| Formula | Symmetry | Method | VB split-off energy [eV] | Valence-band spin splitting [meV] | Valence-band spin-splitting coefficient α [eV Å] | Energy separation of the spin-split conduction bands [meV] | Conduction-band spin-splitting coefficient α [eV Å] |
|---|---|---|---|---|---|---|---|
| La2NI2F | Ibam | r2SCAN+SOC | 0.33 | 0.00 | 0.00 | 0.00 | 0.00 |